Computed values

Compound	Symmetry	Case	Method	Remark	Result
ordered Hf₀.₇₅Zr₀.₂₅O₂	P1̄, No. 2	substitutional Mn on the Hf site, site 2i at 0.22 0.21 0.98	r2SCAN with HSE06 band edges	further charges may be stable	emission width at 300 K (electron capture at charge 0) 0.73 eV
WMn₂Pd₉	P4/mmm, No. 123	-	r2SCAN + SOC	-	magnetic anisotropy constant -0.39 MJ/m³; magnetic anisotropy energy -0.22 meV per magnetic atom
Al₀.₇₅In₀.₂₅N/AlN interface grown on GaN(0001)	-	-	HSE06 + SOC	this method failed a lab check: barrier for holes	hole barrier from the first layer into the second 0.179 eV
amorphous Al74La17Si9 oxide	-	-	r2SCAN+U with HSE06's shift	a learned potential made the glass	calculated Tauc gap 6.050 eV; refractive index at 633 nm 1.736
Fe5Co6Zn	Immm	-	r2SCAN + SOC	-	magnetic anisotropy constant 0.035 MJ/m³; magnetic anisotropy energy 0.0027 meV per magnetic atom; magnetic anisotropy field 0.043 T; bound on the energy product 69 kJ/m³
Tl₂OsI₂Br₄	C2/m, No. 12	-	r2SCAN+rVV10	-	field gradient Vzz (Os) 32.3 ×10²¹ V/m²; field gradient's asymmetry (Os) 0.10; quadrupole coupling size (Os) 673 MHz; highest NQR line (Os) 337 MHz
Ti₂NbPt	P4₂/mmc, No. 131	-	r²SCAN	-	field gradient Vzz (Pt) 4.59 ×10²¹ V/m²; field gradient's asymmetry (Pt) 0.23
Li₂HfO₃ (lithium hafnate)	C2/c, No. 15	substitutional Al on the Hf site, in the growth that favours it most	r2SCAN with HSE06 band edges	-	formation energy with Fermi level at valence band top (charge 0) 1.47 eV; formation energy with Fermi level at valence band top (charge -1) 2.92 eV
Ba3SrAu4	Im-3m	-	r²SCAN	-	field gradient Vzz (Au) -8.56 ×10²¹ V/m²
Cu₂AuBr₈	C2/m, No. 12	197Au Mössbauer spectrum	r2SCAN+rVV10	-	quadrupole splitting (Au) -0.65 mm/s; field gradient Vzz (Au) -6.10 ×10²¹ V/m²; field gradient's asymmetry (Au) 0.02
La₄YN₅	I4, No. 79	-	HSE06 + SOC	-	undoped Seebeck coefficient (a, 600 K) -463 μV/K; undoped Seebeck coefficient (a, 900 K) -367 μV/K; undoped Seebeck coefficient (c, 600 K) 440 μV/K; undoped Seebeck coefficient (c, 900 K) 335 μV/K
CrRu5Al4	P4/mmm	-	r2SCAN + SOC	-	orbital moments (spins along a, Cr) 0.003 μB
PdIrTeO₆	P3̄1c, No. 163	-	r²SCAN	-	field gradient Vzz (Ir) -8.83 ×10²¹ V/m²; field gradient's asymmetry (Ir) 0.01; quadrupole coupling size (Ir) 174 MHz; highest NQR line (Ir) 87.1 MHz
Rb₅AuO	C2/c, No. 15	197Au Mössbauer spectrum	r²SCAN	-	quadrupole splitting (Au) -0.47 mm/s; field gradient Vzz (Au) -4.44 ×10²¹ V/m²; field gradient's asymmetry (Au) 0.09
ScWN₃	P2₁/m, No. 11	N self-interstitial, in equilibrium with the phases into which the crystal would decompose	r2SCAN with HSE06 band edges	further charges may be stable	formation energy with Fermi level at valence band top (charge +2) -0.23 eV
SrPb₂Se₃	Immm, No. 71	-	r2SCAN+rVV10 shifted to the HSE06 gap	-	direct absorption at 589 nm 4.4 per μm